At the r2SCAN-D4//PBE0-D3(BJ) level, the gas-phase reaction CrCp(CO)2(NO) → CrCp(CO)2 + NO (remark: not checked against measurements) shows an enthalpy of bond dissociation at 298 K of 319.5 kJ mol⁻¹.
At the r2SCAN-D4//PBE0-D3(BJ) level, the gas-phase reaction MgPh2 → MgPh + Ph (remark: not checked against measurements) shows an enthalpy of bond dissociation at 298 K of 270.3 kJ mol⁻¹.
At the CCSD(T)//PBE0-D3(BJ) level, the gas-phase reaction ZrCl3(acac) → ZrCl2(acac) + Cl (acac: acetylacetonato) (remark: not checked against measurements) shows an enthalpy of bond dissociation at 298 K of 401.9 kJ mol⁻¹.
At the ωB97M-V//PBE0-D3(BJ) level, the gas-phase reaction IrCl(PF3)2 → IrCl(PF3) + PF3 (remark: not checked against measurements; unsure, as CCSD(T) disagrees; spin-orbit coupling is treated only roughly) shows an enthalpy of bond dissociation at 298 K of 235.3 kJ mol⁻¹, a free energy change ΔG for the reaction at 298 K, 1 bar of 177 kJ mol⁻¹, a free energy change ΔG for the reaction at 500 K, 1 bar of 136 kJ mol⁻¹ and a free energy change ΔG for the reaction at 700 K, 1 bar of 95 kJ mol⁻¹.
At the r2SCAN-D4//PBE0-D3(BJ) level, the gas-phase reaction Zr(NMe2)(OiPr)3 → Zr(OiPr)3 + NMe2 (remark: not checked against measurements) shows an enthalpy of bond dissociation at 298 K of 333.7 kJ mol⁻¹.
At the PBE0-D3(BJ) level, the gas-phase reaction Ti(NMe2)3(hmds) → Ti(NMe2)3 + hmds (hmds: bis(trimethylsilyl)amido) (remark: not checked against measurements) shows an enthalpy of bond dissociation at 298 K of 400.4 kJ mol⁻¹ and a ΔS<sub>rxn</sub> at 298 K and 1 bar of 236 J/(mol K).
At the PBE0-D3(BJ) level, the gas-phase reaction SeH(OEt) → SeH + OEt (remark: not checked against measurements) shows an enthalpy of bond dissociation at 298 K of 201.1 kJ mol⁻¹ and a ΔS<sub>rxn</sub> at 298 K and 1 bar of 155 J/(mol K).
According to ωB97M-V//PBE0-D3(BJ), the gas-phase reaction SeMePh → SeMe + Ph (remark: not checked against measurements) has an enthalpy of bond dissociation at 298 K of 306.3 kJ mol⁻¹, a free energy change ΔG for the reaction at 298 K, 1 bar of 256 kJ mol⁻¹, a free energy change ΔG for the reaction at 500 K, 1 bar of 221 kJ mol⁻¹ and a free energy change ΔG for the reaction at 700 K, 1 bar of 186 kJ mol⁻¹.
According to PBE0-D3(BJ), the gas-phase reaction SiMe2Cl2 → SiMeCl2 + Me has an enthalpy of bond dissociation at 298 K of 377.0 kJ mol⁻¹ and a ΔS<sub>rxn</sub> at 298 K and 1 bar of 170 J/(mol K).
At the r2SCAN-D4//PBE0-D3(BJ) level, the gas-phase reaction SnH3(NEt2) → SnH3 + NEt2 (remark: not checked against measurements) shows an enthalpy of bond dissociation at 298 K of 218.9 kJ mol⁻¹.
According to r2SCAN-D4//PBE0-D3(BJ), the gas-phase reaction ZrEt3 → ZrEt2 + Et (remark: not checked against measurements; a ground state's spin is unsure) has an enthalpy of bond dissociation at 298 K of 241.9 kJ mol⁻¹.
At the ωB97M(2)//PBE0-D3(BJ) level, the gas-phase reaction SiF3(Me-amd) → SiF2(Me-amd) + F (Me-amd: N,N'-dimethylacetamidinato) shows an enthalpy of bond dissociation at 298 K of 670.4 kJ mol⁻¹.
At the r2SCAN-D4//PBE0-D3(BJ) level, the gas-phase reaction BiH2(OEt) → BiH2 + OEt (remark: not checked against measurements) shows an enthalpy of bond dissociation at 298 K of 213.6 kJ mol⁻¹.
According to r2SCAN-D4//PBE0-D3(BJ), the gas-phase reaction TeH(NEtMe) → TeH + NEtMe (remark: not checked against measurements; spin-orbit coupling is treated only roughly) has an enthalpy of bond dissociation at 298 K of 143.6 kJ mol⁻¹.
At the r2SCAN-D4//PBE0-D3(BJ) level, the gas-phase reaction PbF3 → PbF2 + F shows an enthalpy of bond dissociation at 298 K of 169.2 kJ mol⁻¹.
At the PBE0-D3(BJ) level, the gas-phase reaction SnMe3(SiH3) → SnMe3 + SiH3 shows an enthalpy of bond dissociation at 298 K of 274.2 kJ mol⁻¹ and a ΔS<sub>rxn</sub> at 298 K and 1 bar of 160 J/(mol K).
At the CCSD(T)//PBE0-D3(BJ) level, the gas-phase reaction Zn(NMe2)(OH) → Zn(NMe2) + OH (remark: not checked against measurements) shows an enthalpy of bond dissociation at 298 K of 429.1 kJ mol⁻¹.
At the CCSD(T)//PBE0-D3(BJ) level, the gas-phase reaction GaMe2(OH) → GaMe(OH) + Me (remark: not checked against measurements) shows an enthalpy of bond dissociation at 298 K of 314.9 kJ mol⁻¹.
According to CCSD(T)//PBE0-D3(BJ), the gas-phase reaction SnMe3(OEt) → SnMe2(OEt) + Me has an enthalpy of bond dissociation at 298 K of 290.0 kJ mol⁻¹.
According to ωB97M-V//PBE0-D3(BJ), the gas-phase reaction Bi(CF3)3 → Bi(CF3)2 + CF3 (remark: not checked against measurements) has an enthalpy of bond dissociation at 298 K of 198.8 kJ mol⁻¹, a free energy change ΔG for the reaction at 298 K, 1 bar of 144 kJ mol⁻¹, a free energy change ΔG for the reaction at 500 K, 1 bar of 104 kJ mol⁻¹ and a free energy change ΔG for the reaction at 700 K, 1 bar of 65 kJ mol⁻¹.
At the r2SCAN-D4//PBE0-D3(BJ) level, the gas-phase reaction ReCl5 → ReCl4 + Cl (remark: a ground state's spin is unsure) shows an enthalpy of bond dissociation at 298 K of 281.8 kJ mol⁻¹.
At the r2SCAN-D4//PBE0-D3(BJ) level, the gas-phase reaction MoO2(Me-amd)2 → MoO2(Me-amd) + Me-amd (Me-amd: N,N'-dimethylacetamidinato) (remark: not checked against measurements) shows an enthalpy of bond dissociation at 298 K of 274.7 kJ mol⁻¹.
According to PBE0-D3(BJ), the gas-phase reaction B(nPr)3 → B(nPr)2 + nPr (remark: not checked against measurements) has an enthalpy of bond dissociation at 298 K of 397.5 kJ mol⁻¹ and a ΔS<sub>rxn</sub> at 298 K and 1 bar of 203 J/(mol K).
According to ωB97M-V//PBE0-D3(BJ), the gas-phase reaction Mo(NtBu)2(OiPr)2 → Mo(NtBu)2(OiPr) + OiPr (remark: not checked against measurements) has an enthalpy of bond dissociation at 298 K of 379.9 kJ mol⁻¹, a free energy change ΔG for the reaction at 298 K, 1 bar of 317 kJ mol⁻¹, a free energy change ΔG for the reaction at 500 K, 1 bar of 271 kJ mol⁻¹ and a free energy change ΔG for the reaction at 700 K, 1 bar of 226 kJ mol⁻¹.
According to r2SCAN-D4//PBE0-D3(BJ), the gas-phase reaction Ti(C5Me5)(OiPr)3 → Ti(C5Me5)(OiPr)2 + OiPr (remark: not checked against measurements) has an enthalpy of bond dissociation at 298 K of 376.5 kJ mol⁻¹.
At the CCSD(T)//PBE0-D3(BJ) level, the gas-phase reaction Zn(SiMe3)2 → Zn(SiMe3) + SiMe3 shows an enthalpy of bond dissociation at 298 K of 272.7 kJ mol⁻¹.
According to ωB97M(2)//PBE0-D3(BJ), the gas-phase reaction Hf(SiCl3)(NMe2)3 → Hf(NMe2)3 + SiCl3 (remark: not checked against measurements) has an enthalpy of bond dissociation at 298 K of 348.9 kJ mol⁻¹.
According to ωB97M-V//PBE0-D3(BJ), the gas-phase reaction HfMe → Hf + Me (remark: not checked against measurements; spin-orbit coupling is treated only roughly) has an enthalpy of bond dissociation at 298 K of 264.5 kJ mol⁻¹, a free energy change ΔG for the reaction at 298 K, 1 bar of 233 kJ mol⁻¹, a free energy change ΔG for the reaction at 500 K, 1 bar of 211 kJ mol⁻¹ and a free energy change ΔG for the reaction at 700 K, 1 bar of 189 kJ mol⁻¹.
At the r2SCAN-D4//PBE0-D3(BJ) level, the gas-phase reaction ReCp(CO)2(PMe3) → ReCp(CO)2 + PMe3 (remark: not checked against measurements) shows an enthalpy of bond dissociation at 298 K of 296.7 kJ mol⁻¹.
According to r2SCAN-D4//PBE0-D3(BJ), the gas-phase reaction ZnMe(OiPr) → ZnMe + OiPr (remark: not checked against measurements) has an enthalpy of bond dissociation at 298 K of 354.5 kJ mol⁻¹.
At the r2SCAN-D4//PBE0-D3(BJ) level, the gas-phase reaction Mg(SMe)2 → Mg(SMe) + SMe (remark: not checked against measurements) shows an enthalpy of bond dissociation at 298 K of 293.1 kJ mol⁻¹.
At the ωB97M-V//PBE0-D3(BJ) level, the gas-phase reaction Zr(OMe)4(PH3) → Zr(OMe)4 + PH3 (remark: not checked against measurements) shows an enthalpy of bond dissociation at 298 K of 11.7 kJ mol⁻¹, a free energy change ΔG for the reaction at 298 K, 1 bar of -21 kJ mol⁻¹, a free energy change ΔG for the reaction at 500 K, 1 bar of -45 kJ mol⁻¹ and a free energy change ΔG for the reaction at 700 K, 1 bar of -69 kJ mol⁻¹.